* tetragonal Ta (P42/mnm), He at a vacancy trap site, the lowest of the inequivalent Ta sites, vacancies in equilibrium, under 1 bar of He, if no compound forms: RPBE on rescaled r²SCAN geometries (remark: not checked against measurements) log₁₀ ceq (dissolved He atoms per host atom, T = 100 °C) -71.4, log₁₀ ceq (dissolved He atoms per host atom, T = 400 °C) -42.4, log₁₀ ceq (dissolved He atoms per host atom, T = 800 °C) -28.9
* cubic ScAl (Pm-3m), interstitial helium atom, at 1 bar He, assuming no compound formation: r²SCAN (remark: not checked against measurements) log₁₀ ceq (dissolved He atoms per host atom, T = 100 °C) -46.3, log₁₀ ceq (dissolved He atoms per host atom, T = 400 °C) -28.4, log₁₀ ceq (dissolved He atoms per host atom, T = 800 °C) -20.0